DFT (r2SCAN) run on L10 AgPd (P4/mmm) (remark: doubtful: it includes the strain energy of another functional's geometry) finished: ΔH_mix from the Fm3̄m end members Ag and Pd = -61.98 meV per atom